First-principles data

Q: What does LDA (VWN) give for monoclinic AlInSc2N4 (#10)?
A: The theoretical direct band gap is 1.418 eV.

Task: estimate the GGA-PBEsol result for orthorhombic VTaZrSc (#25).
Answer: unit cell dimension a 3.358 angstrom, unit cell dimension b 4.469 angstrom, c-axis length 4.926 angstrom, D_calc 8.268 g/cc and average nearest-neighbor distance 2.837 angstrom